| Formula | Symmetry | System | Functional | Remark | Result |
|---|---|---|---|---|---|
| Ru(0001) slab with an ordered (2×2) overlayer of O adatoms in threefold hcp positions (¼ monolayer) | - | Cl atom (bonded to 3 Ru of the surface; one of 2 alike) of reacted Si2Cl6 (split into Cl4Si2 (on O and Ru) and 2 × Cl (on Ru)), adsorbate coverage of 0.99 per nm² | r²SCAN on r²SCAN+rVV10 geometries | other products may be lower | Bader charge of Cl (ground state) -0.42 e; Bader charge of Cl (with the core hole, counting its charge) 0.01 e; adsorbate's gain of Bader electrons with the core hole (which overstates the charge transfer) 0.65; range of the initial-state Cl 2p3/2 shifts over the like atoms (highest less lowest) 0.08 eV |
| amorphous In-Ga-Zn-O (In:Ga:Zn = 4:1:1) | - | In atom (with a share of the trapped electrons; neighbours O at 2.10, 2.17, 2.24 and 2.29 Å; nearest metal In at 2.92 Å; 1.67 Å from the defect) at an O vacancy holding one H (charge -1; as H on metal; the missing O was bonded to 3 In and 1 Ga; nearest metals In at 1.6 Å, In at 1.7 Å, In at 2.5 Å, In at 3.3 Å and In at 3.4 Å) | LAK on r²SCAN geometries | such values missed their lab check, which had only other elements; a learned potential made the glass; it may ionize in a larger cell; metals trap two of the electrons, and in HSE06 such forms are almost never as stable as charge +1; the sign means little, as η is near 1 | quadrupole coupling C_Q of ¹¹⁵In -255 MHz; field-gradient asymmetry η 0.99 |
| reaction AlH2(hfac)* → AlH(hfac)* + H* on Rh(111) | - | hfac: hexafluoroacetylacetonate | harmonic transition-state theory on rev-vdW-DF2 | this method missed its lab check on barriers; the barrier may be too low, as DFT didn't follow the whole path | log10 of the forward rate constant in s⁻¹ (200 °C) 12.8; log10 of the forward rate constant in s⁻¹ (300 °C) 12.8; log10 of the forward rate constant in s⁻¹ (400 °C) 12.8; log10 of the backward rate constant in s⁻¹ (300 °C, per site at unit coverages) 6.1; log10 of the reaction probability per collision from the gas (300 °C) 0.0 |
| single gas-phase pair of neutral Ti and V atoms | - | μ < 0 if V is δ−, lowest-energy electronic solution found | scalar-relativistic r²SCAN | - | dipole moment (0.2 Å apart) 0.41 D; dipole moment (0.25 Å apart) 0.41 D; dipole moment (0.3 Å apart) -0.68 D; dipole moment (0.35 Å apart) -0.74 D; dipole moment (0.4 Å apart) -0.77 D; dipole moment (0.45 Å apart) -0.80 D |
| reaction SnBrI3(g) + e⁻ → SnI3⁺(g) + Br(g) + 2e⁻ | - | - | PBE0-D3(BJ)//ωB97X-D3(BJ) | not checked against measurements | thermochemical threshold energy at 0 K 10.54 eV |
| InGaZnO4 | P2/m, no. 10 | point defect S_{O}, Ga and Zn ordered in rows, charge +1, spin 1/2, on the O site with 2 Ga and 2 Zn at a mean 2.03 Å, about Cs symmetry, nucleus: O with 1 Zn at 1.95 Å and 3 In at 2.17 to 2.18 Å, 2.94 Å from the atom with the most spin | DD-PBE0 on HSE06 geometries | this charge is never the stable one | isotropic ¹⁷O hyperfine coupling a -16.5 MHz; axial ¹⁷O hyperfine coupling b (A∥ = a + 2b) -11.7 MHz; quadrupole coupling eQVzz/h of ¹⁷O -0.85 MHz; net spin on the atom (in its Voronoi cell) 0.069 electrons |
| O vacancy with one H inside, in amorphous GaZnO (cation ratio Ga:Zn = 5:1) | - | q = 0, d(H–Ga) = 1.59 Å, d_min(H···O) = 2.53 Å | DFT (r2SCAN) | a learned potential made the glass | Bader charge of H -0.44 e |
| monoclinic (P21/c) ZrO2 with Se on 1.56% of the anion sites | - | stress-free, Zr32O63Se cell | hybrid DFT (HSE06) | not checked against measurements | shortest edge of the pseudocubic cell 5.160 Å; middle edge of the pseudocubic cell 5.245 Å; longest edge of the pseudocubic cell 5.292 Å |
| LiPdGa2 | Fm-3m, no. 225 | relaxed using the r2SCAN functional | r²SCAN + SOC | - | mean Fermi velocity 12.0 ×10⁵ m/s |
| gas-phase ion-pair formation e⁻ + phenol → C6H5O⁺ (SMILES Oc1[c]cccc1) + H⁻ + e⁻ | - | - | PBE0-D3(BJ)//ωB97X-D3(BJ) | not checked against measurements | thermochemical threshold energy at 0 K 12.46 eV |
| the gas-phase ion-pair formation e⁻ + CFClBr2 → CFBr2⁺ + Cl⁻ + e⁻ | - | - | B2GP-PLYP-D3(BJ)//ωB97X-D3(BJ) | not checked against measurements | thermochemical threshold energy at 0 K 7.55 eV |
| amorphous In-Ga-Zn-O (In:Ga:Zn = 2:2:1) | - | O atom (bonded to 4 In at 2.12 to 2.26 Å), defect-free quenched configuration #2 | r²SCAN with semicore states | such values missed their lab check; a learned potential made the glass | quadrupole coupling C_Q of ¹⁷O -2.99 MHz |
| wurtzite GaN containing 8.33 at.% indium relative to total cations | - | (0001) film, -3% biaxial strain, one Ga44In4N48 SQS, single-domain | r²SCAN+rVV10 | not checked against measurements | piezoelectric constant e33 0.53 C/m²; piezoelectric constant e31 -0.75 C/m²; piezoelectric constant e15 -0.49 C/m²; piezoelectric constant e31,f of a clamped film -0.88 C/m² |
| WC | P-6m2, no. 187 | diffusion of interstitial H, at the energy maximum along the 3D migration pathway, H 1-fold coordinated by C, host C pushed off regular sites | DFT (r2SCAN) | - | Bader charge of H -0.28 e; Bader volume of H 2.4 Å³ |
| NH2⁻ loss from Nb(NH2)4⁻ to form Nb(NH2)3 in the gas phase | - | - | ωB97M-V//ωB97X-D3(BJ) | not checked against measurements; a ground state's spin is unsure; the ion is at best metastable | dissociation energy at 0 K 2.97 eV |
| electron-impact cracking of GaH(NH2)2 gas to GaH(NH2)⁺ + NH2 + 2e⁻ | - | - | CCSD(T)//ωB97X-D3(BJ) | not checked against measurements | thermochemical threshold energy at 0 K 10.75 eV |
| ordered Hf0.5Zr0.5O2 | Pc, no. 7 | point defect Ge_{Hf}, atomically ordered alloy, global-minimum geometry for each charge state q | DD-r²SCAN | the supercell may bias an open shell's anisotropy; not checked against measurements | lowest principal value of the elastic dipole (positive if it expands the crystal) (charge +1, Fermi level at the valence band top) -6.5 eV; middle principal value of the elastic dipole (positive if it expands the crystal) (charge +1, Fermi level at the valence band top) -1.2 eV; highest principal value of the elastic dipole (positive if it expands the crystal) (charge +1, Fermi level at the valence band top) 6.1 eV |
| F on O's site in amorphous In-Ga oxide (In:Ga = 1:2) | - | at an O site originally bonded to Ga at 1.93 Å, Ga at 1.95 Å, Ga at 1.97 Å, In at 2.15 Å | DFT (r2SCAN) | a learned potential made the glass; not checked against measurements; one site in one model; may include the glass's own relaxation; the ion has left its site, so it's more like an interstitial near a neutral vacancy | transition level below conduction band (+1/-1) -0.78 eV |
| single gas-phase pair of neutral Kr and Rh atoms | - | lowest-energy electronic state found | scalar-relativistic r²SCAN | - | highest occupied orbital energy (1.3 Å apart) -5.17 eV; highest occupied orbital energy (1.4 Å apart) -5.04 eV; highest occupied orbital energy (1.5 Å apart) -4.95 eV; highest occupied orbital energy (1.6 Å apart) -4.86 eV; highest occupied orbital energy (1.8 Å apart) -4.84 eV; highest occupied orbital energy (2 Å apart) -4.28 eV |
| gas-phase reaction AuMe3(PF3) → AuMe3 + PF3 | - | - | PBE0-D3(BJ) | - | Au-P distance to the leaving ligand in the reactant 2.263 Å; total Wiberg-Mayer bond order to the leaving ligand 0.45; relaxed force constant of the bond that breaks 168 N/m; Bader charge on the leaving ligand in the reactant 0.21 e; electronic dissociation energy to unrelaxed fragments 142 kJ/mol |
| surface reaction Al(C2H5)2* + CuI* ⟶ Al(C2H5)2I* + Cu* on the Al-terminated (001) slab of θ-phase CuAl2 | - | - | optB88-vdW//rev-vdW-DF2 | the same calculation in rev-vdW-DF2 missed its lab check | activation barrier from the separately adsorbed reactants 0.54 eV |
| tetragonal rutile SnO2 | - | point defect Ga_{Sn}, charge state -1, free-carrier scattering neglected, defect concentration 1 × 10²⁰ cm⁻³, T = 300 K, RTA | HSE06 (partly with r²SCAN force constants) + T-matrix and Boltzmann transport | the same calculation in r2SCAN missed its lab check on dopants that give free carriers; the defect's scattering is probably a little low | phonon frequency (below which 50% of the heat is carried) 3.0 THz; phonon mean free path (below which 50% of the heat is carried) 80 nm |
| non-crystalline In-Ga oxide of metal composition In:Ga = 1:5 | - | In atom (with a share of the trapped electrons; neighbours O at 2.12, 2.17, 2.17 and 2.21 Å; nearest metal In at 2.84 Å; 3.59 Å from the defect) at interstitial H (charge -1; as a hydroxyl; nearest metals Ga at 2.6 Å, Ga at 2.6 Å, In at 2.8 Å, Ga at 3.1 Å and Ga at 3.1 Å) | DFT (r2SCAN) | not checked against measurements; a learned potential made the glass; metals trap two of the electrons, and in HSE06 such forms are almost never as stable as charge +1; without the cell's charged background, about 0.2 eV higher per unit of positive charge; with the core hole its sign may differ | initial-state In 1s binding-energy shift (relative to its element's mean in the defect-free film) -0.08 eV; initial-state In 1s binding-energy shift (relative to the same atom without the defect) 0.17 eV |
| Al3Lu | Pm-3m, no. 221 | point defect Al_{i} | r²SCAN + dilute-defect thermodynamics | not checked against measurements | effective formation energy at low temperature (stoichiometric crystal) 2.10 eV |